Simulation summary

HSE06 hybrid DFT run on Au₂Cu (I4/mmm), point defect Pd_{Au}, 1 in 18 (remark: doubtful: the cells may differ in a second way, such as a distortion that only some of them made, so their differences needn't come from the stated change) finished: electronic DOS in a window of about ±0.4 eV centered on the Fermi energy = 0.206 states/eV per atom
r2SCAN meta-GGA run on La₄MnOS₆ (P6₃mc), neutral point defect V_{S} (5-fold site), 24-atom cell (remark: not the ground state; doubtful: the run may have ended in a false, metastable or unconverged electronic or spin state) finished: maximum displacement of a host atom from its unrelaxed position = 0.306 angstrom
DFT (PBEsol) run on In₂BP₃ (100) (I4̄m2), 3.7 Å film finished: surface energy γ = 0.53 J m-2
r2SCAN meta-GGA run on Ti₄O (Pmmm), neutral point defect V_{O} (site 1 of 3), 30-atom cell finished: mean outward relaxation of the nearest neighbours around the defect = 0.004 angstrom, maximum displacement of a host atom from its unrelaxed position = 0.054 angstrom
r²SCAN+SOC run on Ta₄VMo (110) (P4/mmm), 9.0 Å film finished: work function = 4.77 eV
r2SCAN meta-GGA run on Ti4Al3 (P63/m), (0001) surface, 4.5 Å film finished: electronic DOS in a window of about ±0.2 eV centered on the Fermi energy = 1.472 states/eV per atom
r2SCAN meta-GGA run on Ti₂MoS₆, two-dimensional structure finished: work function = 6.08 eV
r2SCAN meta-GGA run on Fe5CoPt4 (Pmmm) finished: polycrystalline longitudinal elastic wave velocity v_l = 4.743 km s⁻¹, polycrystalline transverse sound velocity = 2.322 km s⁻¹, Debye characteristic temperature from elastic data = 326.2 K
HISS run on CsGaBiH (112̄0) (P3m1), 11.3 Å film (remark: doubtful: it includes the strain energy of another functional's geometry) finished: surface energy γ = 0.31 J m-2
rVV10 run on MoN (P63/mmc), Na substituting for Mo (site 1 of 2), 25% Na finished: electronic DOS in a window of about ±0.4 eV centered on the Fermi energy = 0.214 states/eV per atom
HSE06 hybrid DFT run on Ca2AuGa (Amm2), (010) surface, 8.2 Å film finished: electronic DOS in a window of about ±0.2 eV centered on the Fermi energy = 0.672 states/eV per atom
DFT (PBEsol) run on Ag₃CuCo₂Sn₂ (R3̄m), neutral point defect V_{Co}, 32-atom cell finished: mean outward relaxation of the nearest neighbours around the defect = -0.029 angstrom, maximum displacement of a host atom from its unrelaxed position = 0.333 angstrom
PET-MAD-S 1.6 (machine-learned potential) run on Ta₄CdC₂As (Amm2) finished: volume = 14.9 Å3/atom
DFT (PBEsol) run on NaAgTl₂F₆ (R3), point defect Cl_{F} (2-fold site), 1 in 18 finished: substitution energy E_sub = 1.37 eV
DFT (PBEsol) run on HfMoO₄ (110) (I4₁/amd), 7.0 Å film (remark: doubtful: two programs disagree under PBEsol) finished: surface energy γ = 1.42 J m-2
AM05 run on Mg₆Pd₂Zn (P3̄m1), point defect Sn_{Mg} (next to 3 Mg, 3 Pd and 1 Zn), 1 in 24 (remark: doubtful: it includes the strain energy of another functional's geometry) finished: substitution energy E_sub = -0.26 eV